Calculated properties

Within optB88-vdW, Ru11Si5 [Pm-3m] is found to have a theoretical bandgap energy of 0.00 eV. Within GGA-PBEsol, Zr7C3N4 [R-3m] (ε = -1.5% along [11-20], all other strain components zero) is found to have a theoretical bandgap energy of 0.00 eV. Within HSE, Nb3Ba4LiO12 [Im-3m] is found to have a theoretical bandgap energy of 4.06 eV. Within HSE06+D3, C18H10Cl2 [P-1] (at a pressure of 1 GPa) is found to have a theoretical bandgap energy of 1.72 eV. Within HSE, CuInSn [R-3m] is found to have a theoretical bandgap energy of 0.00 eV. Within HSE, Pt2Mg4YSr [Amm2] (ε = +2% along [100], all other strain components zero) is found to have a theoretical bandgap energy of 0.00 eV. Within PBEsol+SOC, YbI2 [Pnma] (remark: 4f levels left out) is found to have a theoretical bandgap energy of 2.98 eV. ZnNiLa2O6 [C2/m] was studied in r²SCAN, where its theoretical bandgap energy equals 1.10 eV.